| compound | space group | functional | total magnetic moment per atom [μB/atom] |
|---|---|---|---|
| SiC | Pbam | r2SCAN | 0.0 |
| KLiNb2Se4 | P-3m1 | r2SCAN+rVV10 | 0.0 |
| Ra₂HfO₄ (radium hafnium oxide) | Pnma | HSE06 | 0.0 |
| La₃Ru₂P₂O₄ | I4/mmm | r2SCAN | 0.0 |